Computed values

Formula & Symmetry & System & Theory & Remark & Surface energy per unit area [J m⁻²] \\
\hline
In$_{2}$Ag$_{2}$SiSe$_{6}$ & Cc, No. 9 & (110)-oriented surface & r²SCAN+rVV10 & may be polar & 0.47 \\
NiZnGe$_{2}$O$_{6}$ & R3, No. 146 & (0001)-oriented surface & r2SCAN & - & 0.88 \\
Ga$_{4}$Cu$_{4}$Hf$_{3}$ & Immm, No. 71 & (010)-oriented surface & r2SCAN & - & 1.80 \\
GeS$_{2}$ & I$\bar{4}$2d, No. 122 & (112)-oriented surface & r2SCAN & - & 0.45 \\
LaKO$_{2}$ & R$\bar{3}$m, No. 166 & (10$\bar{1}$7)-oriented surface & r2SCAN & - & 0.58 \\
Na7Al2Sb5 & P21/m & (001) surface & r²SCAN+rVV10 & - & 0.51 \\
Sc3Ir5Si2 & P4/mbm & (201) surface & r²SCAN+rVV10 & - & 2.30 \\
B20 RhSi & - & (210)-oriented surface & r2SCAN & - & 1.68 \\
Zr$_{3}$As & P4$_{2}$/n, No. 86 & (130)-oriented surface & r²SCAN+rVV10 & - & 2.06 \\
Ta$_{3}$TiO$_{6}$ & R$\bar{3}$, No. 148 & (21$\bar{3}$1)-oriented surface & r²SCAN+rVV10 & - & 1.44 \\
PtCo$_{7}$ & Fm$\bar{3}$m, No. 225 & (110)-oriented surface & PBEsol & - & 2.69 \\
CrAl7 & Fm-3m & (110) surface & r2SCAN & - & 1.17 \\
Sn$_{2}$Co$_{3}$ & R$\bar{3}$m, No. 166 & (10$\bar{1}$1)-oriented surface & r2SCAN & - & 1.01 \\
Co$_{3}$Sc$_{2}$Ge$_{5}$ & Cmc2$_{1}$, No. 36 & (010)-oriented surface, non-spin-polarized & r2SCAN & - & 1.05 \\
Zn$_{2}$Ge$_{2}$SbAs$_{3}$ & C2, No. 5 & (001)-oriented surface & r²SCAN+rVV10 & - & 0.80 \\
HfIn$_{8}$Sc$_{7}$Se$_{16}$ & C2/m, No. 12 & (001)-oriented surface & r2SCAN & - & 0.09 \\
Al$_{2}$Cu$_{3}$Ba & Cmmm, No. 65 & (201)-oriented surface & r2SCAN & - & 0.79 \\
Mn6Si2B & P-62m & (10-10) surface & r2SCAN & - & 2.10 \\
CaZnBi2 & P4/nmm & (201) surface & r2SCAN & perhaps lowered by a distortion & 0.42 \\
CuHf15O32 & P1 & (101) surface & r2SCAN & - & 1.44 \\
GaLaTe$_{2}$ & Pmc2$_{1}$, No. 26 & (021)-oriented surface & r2SCAN & - & 0.46 \\
SnZnMg & P6$_{3}$mc, No. 186 & (0001)-oriented surface & r2SCAN & - & 0.68 \\
CuYSb$_{2}$ & P4/nmm, No. 129 & (102)-oriented surface & r2SCAN & - & 0.70 \\
stillwellite-type BaBAsO$_{5}$ & - & (01$\bar{1}$2)-oriented surface & r2SCAN & - & 0.68 \\